rhombohedral Mg₄TeSe₃ [R3m, No. 160] | r²SCAN+rVV10 | density: 3.46 g/cm³ | decomposition energy ΔEd (compound minus competing phases): 35 meV per atom | cohesive energy: 3.55 eV atom⁻¹
monoclinic Hg₅Br₂ [C2/m, No. 12] | r²SCAN+rVV10 | density: 9.85 g/cm³ | decomposition energy ΔEd (compound minus competing phases): 57 meV per atom | cohesive energy: 1.18 eV atom⁻¹ | total DOS at the Fermi energy: 0.06 per eV per atom